DFT results

| crystal | symmetry | system | method | result |
|---|---|---|---|---|
| Be3Te2I2 | I-42d | Li on Be's site | the study of a defect (r2SCAN+rVV10, against HSE06's band edges) | defect formation energy at mid-gap under the most favorable growth conditions 0.53 eV |
| InNa3Cl6 | P-31c | interstitial H atom (H_i) | the study of a defect (r2SCAN+rVV10, against HSE06's band edges) | defect formation energy at mid-gap under the most favorable growth conditions 1.39 eV |
| Be2BaN2 | I4/mcm | interstitial H atom (H_i) | the study of a defect (r2SCAN, against HSE06's band edges) | defect formation energy at mid-gap under the most favorable growth conditions 0.60 eV; defect formation energy of interstitial hydrogen in the +1 charge state for EF at the top of the valence band -0.56 eV |
| 4H-SnS2 | - | interstitial H atom (H_i) | the study of a defect (r2SCAN+rVV10, against HSE06's band edges) | defect formation energy at mid-gap under the most favorable growth conditions 0.56 eV |
| TaNaO2 | P63/mmc | interstitial H atom (H_i) | the study of a defect (r2SCAN+rVV10, against HSE06's band edges) | defect formation energy at mid-gap under the most favorable growth conditions 2.67 eV |
| ZnK2O2 | Ibam | O-site N (N_O) | the study of a defect (r2SCAN+rVV10, against HSE06's band edges) | defect formation energy at mid-gap under the most favorable growth conditions 2.05 eV |
| ZnNa2F4 | Pbca | Na-site Ca (Ca_Na) | the study of a defect (r2SCAN, against HSE06's band edges, with one trapped carrier's self-interaction removed) | defect formation energy at mid-gap under the most favorable growth conditions -0.29 eV |
| anti-PbCl2-type Rb2S | - | S-site P (P_S) | the study of a defect (r2SCAN+rVV10, against HSE06's band edges) | defect formation energy at mid-gap under the most favorable growth conditions 0.84 eV |
| YKTe2 | R-3m | Te-site Sb (Sb_Te) | the study of a defect (r2SCAN+rVV10, against HSE06's band edges, with one trapped carrier's self-interaction removed) | defect formation energy at mid-gap under the most favorable growth conditions 0.70 eV |
| RhVO4 | Cmcm | Ge on V's site | the study of a defect (r2SCAN, against HSE06's band edges) | defect formation energy at mid-gap under the most favorable growth conditions 1.34 eV; peak emission energy Eem of the defect 1.88 eV; classical barrier for nonradiative carrier capture 9.86 eV |
| Al2ZnS4 | Fd-3m | interstitial H atom (H_i) | the study of a defect (r2SCAN+rVV10, against HSE06's band edges) | defect formation energy at mid-gap under the most favorable growth conditions 1.83 eV |
| ordered In0.5Al0.5Cl2 | I41/a | interstitial H atom (H_i) | the study of a defect (r2SCAN+rVV10, against HSE06's band edges) | defect formation energy at mid-gap under the most favorable growth conditions 1.71 eV |
| AlLiTe2 | I-42d | Al-site Zn (Zn_Al) | the study of a defect (r2SCAN+rVV10, against HSE06's band edges, with one trapped carrier's self-interaction removed) | defect formation energy at mid-gap under the most favorable growth conditions -0.01 eV |
| β-BiKSe2 | - | Bi-site Pb (Pb_Bi) | the study of a defect (r2SCAN+rVV10, against HSE06's band edges) | defect formation energy at mid-gap under the most favorable growth conditions 0.14 eV |
| Be3K2S4 | Ibam | S-site P (P_S) | the study of a defect (r2SCAN, against HSE06's band edges) | defect formation energy at mid-gap under the most favorable growth conditions 1.03 eV |
| Ca3Mg2Bi2Te2 | R-3m | interstitial H | the study of a defect (r2SCAN, against HSE06's band edges) | defect formation energy at mid-gap under the most favorable growth conditions 1.54 eV; defect formation energy of interstitial hydrogen in the +1 charge state for EF at the top of the valence band 1.58 eV |
| ZnCs2S2 | Ibam | interstitial H atom (H_i) | the study of a defect (r2SCAN+rVV10, against HSE06's band edges) | defect formation energy at mid-gap under the most favorable growth conditions 1.67 eV |
| YNaO2 | R-3m | Na-site vacancy (V_Na) | the study of a defect (r2SCAN, against HSE06's band edges, with one trapped carrier's self-interaction removed) | defect formation energy at mid-gap under the most favorable growth conditions 0.55 eV |
| tetragonal TiPbO3 | P4mm | Ti-site Al (Al_Ti) | the study of a defect (r2SCAN, against HSE06's band edges, with one trapped carrier's self-interaction removed) | defect formation energy at mid-gap under the most favorable growth conditions 0.02 eV |
| monoclinic As2Se3 | P21/c | interstitial H | the study of a defect (r2SCAN+rVV10, against HSE06's band edges) | defect formation energy at mid-gap under the most favorable growth conditions 1.49 eV |
| ordered Ta0.5Nb0.5VO5 | P21/c | interstitial H atom (H_i) | the study of a defect (r2SCAN+rVV10, against HSE06's band edges, with one trapped carrier's self-interaction removed) | defect formation energy at mid-gap under the most favorable growth conditions -0.89 eV |
| W2Rb3Br9 | P63/m | interstitial H atom (H_i) | the study of a defect (r2SCAN+rVV10, against HSE06's band edges) | defect formation energy at mid-gap under the most favorable growth conditions 1.71 eV; defect formation energy of interstitial hydrogen in the +1 charge state for EF at the top of the valence band 1.10 eV |
| Sr8PN3I4 | R-3m | I-site Te (Te_I) | the study of a defect (r2SCAN, against HSE06's band edges, with one trapped carrier's self-interaction removed) | defect formation energy at mid-gap under the most favorable growth conditions 0.78 eV; peak emission energy Eem of the defect 1.46 eV; classical barrier for nonradiative carrier capture 1.06 eV |
| InMgBr3 | Pnma | Br-site Se (Se_Br) | the study of a defect (r2SCAN+rVV10, against HSE06's band edges, with one trapped carrier's self-interaction removed) | defect formation energy at mid-gap under the most favorable growth conditions 0.85 eV; acceptor-related photoluminescence band maximum ħω_max 0.45 eV; classical barrier for nonradiative carrier capture 0.06 eV |